Computed values

[PET-MAD-S 1.6 (machine-learned potential)] Si2GeO6 (C2), +1.5% biaxial strain in the (001) plane: cell volume per atom = 13.3 Å3/atom
[PBE] PbTaO3 (Pm-3m), at 20 GPa: cell volume per atom = 12.5 Å3/atom